Simulation summary

Q: What does r2SCAN give for substitutional V on the Al sublattice at an anti-phase boundary on (112) in AlNi in Pm-3m, #221 (with a shift of 1/2[11-1])?
A: The magnetic moment of V (on the site nearest the fault plane) is 1.30 μB and the magnetic moment of V (far from the fault) is 0.22 μB.